Sr2MgWO6 in Fm-3m
functional: DFT (r2SCAN)
volume: 12.4 Å³/atom